Computed values

We ran rev-vdW-DF2 on a bilayer of α-In2Se3-type Al2Te3 (fourfold side down) in AbBcA AbBcA stacking (site letters run upward through the stack, cations lowercase and anions uppercase) (remark: not checked against measurements; rough, as the gap is nearly or fully closed; sensitive to the choice of valence shells) and found that its stacking energy relative to AbBcA BcCaB is 98.58 meV per unit cell and its interlayer separation measured between the facing planes of atoms is 4.191 Å.

We ran r2SCAN+rVV10 on a bilayer of α-In2Se3-type Al2Se3 (fourfold side down) with its upper layer shifted 7/12 of the cell's long diagonal from AbBcA AbBcA stacking (sites lettered from the bottom, anions in capitals, AbBcA BcCaB is at 1/3) (remark: not checked against measurements; rough, as the gap is nearly or fully closed) and found that its stacking energy relative to AbBcA BcCaB is 9.81 meV per unit cell, its interlayer separation measured between the facing planes of atoms is 3.440 Å and its dipole potential step (upper vacuum relative to lower vacuum) is -3818.6 mV.